[r²SCAN+rVV10] Cr₂Se₂IBr (Pm, #6): volume per atom = 24.6 Å3/atom
[r2SCAN] LiK₂RbGe₃Si (Pnma, #62), (001) surface plane: ionization energy = 2.36 eV
[r2SCAN] GaCoBaN₂ (P2₁, #4): volume per atom = 17.8 Å3/atom
[r²SCAN+rVV10] WSc₂Te₅ (P1, #1): heat of formation = -0.70 eV/atom
[a learned potential, on a structure that the potential relaxed and DFT didn't] Hf₇O₆H₅ (P4̄m2, #115): equilibrium volume V0 from ML force field relaxation only (no DFT relaxation) = 11.21 Å3/atom, E_f (MLIP energy and geometry, not DFT-relaxed) = -2.095 eV/atom, ML-potential decomposition energy (negative if stable, structure relaxed by the potential and not by DFT) = 94 meV/atom
[HSE06] Ga₃As₂P (Imm2, #44): theoretical energy gap = 1.71 eV
[r2SCAN] Fe₆SiP₂ (P6̄, #174), (123̄1) surface plane: E_surf = 1.53 J/m^2
[r²SCAN+rVV10] MnCoTe₂ (P4̄m2, #115): crystallographic density Dx = 6.04 g cm⁻³, decomposition energy ΔEd (compound minus competing phases) = 117 meV/atom, crystal binding energy relative to isolated atoms = 3.60 eV/atom
[r²SCAN+U] TiCrPt₂O₆ (Cmmm, #65): magnetization M = 0.20 μB per atom
[r²SCAN+U] Sc₃FeO₆ (C2/c, #15): magnetization M = 0.00 μB per atom
[DD-RSH-CAM with spin-orbit coupling] AsSe2 (P21): theoretical Eg^dir − Eg (DD-RSH-CAM) = 0.05 eV
[r²SCAN+rVV10] PNO₅ (P2₁, #4) (remark: the magnetic order is undecided): magnetization M = 0.07 μB per atom
[r2SCAN] Ta₂Zr₅La₃ (P2/m, #10): heat of formation = 0.22 eV/atom
[r²SCAN+rVV10] BiSnCdAuSr₂ (P3m1, #156), (011̄2) surface plane: E_surf = 0.80 J/m^2
[r2SCAN] Cu₂SiO₄ (I4̄2m, #121): maximum spin polarization of the current over all directions = 0.00 %, largest altermagnetic splitting between spin-up and spin-down bands = 0.00 eV, average AM spin splitting = 0.000 eV, energy gain of the most stable altermagnetic configuration over the lowest non-altermagnetic one = -18.1 meV per magnetic atom
[r2SCAN] Al₃CoFe (I4mm, #107): volume per atom = 12.1 Å3/atom